1. WSeTe (space group P-3m1), sheet, 1 layer: rSCAN (remark: doubtful) electron affinity 4.09 eV